DFT results

With hybrid DFT (HSE06), we obtain for the VTiN (11-20) surface (P3m1) (7.2-Å-thick slab) a net magnetization of 0.16 Bohr magnetons per atom.